DFT results

| formula | case | functional | remark | result |
|---|---|---|---|---|
| 180° DW parallel to (11-20) in R3c LiTaO3 | Y wall, -2% biaxial strain perpendicular to the polar axis | HSE06 on r²SCAN+rVV10 geometries | not checked against measurements | areal energy barrier for rigid domain-wall motion by one step 31.1 mJ/m² |
| gas-phase dissociation VH(NHMe)3 → VH(NHMe)2 + NHMe | - | ωB97M-V//ωB97X-D3(BJ) | not checked against measurements; unsure, as CCSD(T) disagrees | bond dissociation energy D_0 3.00 eV |